Computed values

We ran r2SCAN+rVV10 on the ligand transfer F* + Hhfac → hfac* + HF, which hands hfac to a top Al atom (originally bonded to 2 O and 2 F) on fluorinated α-Al2O3 (0001) surface with an F coverage of 10.2 nm⁻² (lateral cell area of 1.37 nm²) (remark: the starting site has a lower form) and found that its interatomic O-Al distance in the activated complex (bond made by the reaction) is 2.21 angstrom, its interatomic H-F distance in the activated complex (bond made by the reaction) is 1.11 angstrom, its H-O separation at the saddle point (bond broken in the reaction) is 1.26 angstrom, its F-Al separation at the saddle point (bond broken in the reaction) is 1.86 angstrom and its lower bound on the barrier's imaginary frequency along the reaction coordinate at the transition state is 412 cm^-1.

When an O atom (bonded to 2 Ga; 3.87 Å from the defect) at an O vacancy holding one H (charge +1; as H on metal; the missing O was bonded to 1 In, 1 Ga and 1 Zn; nearest metals Ga at 2.0 Å, In at 2.1 Å, Zn at 2.7 Å, In at 3.1 Å and Ga at 3.4 Å) in InGaZnO4 (amorphous, quench rate = 270 K/ps) is calculated with DFT-r2SCAN (remark: not checked against measurements; a learned potential made the glass; without the cell's charged background, about 0.2 eV higher per unit of positive charge; with the core hole its sign may differ), the initial-state O 1s binding energy relative to the average for oxygen in the defect-free film is -0.33 eV and the initial-state O 1s core-level shift (CLS) from the same atom's binding energy in the pristine structure is -0.04 eV.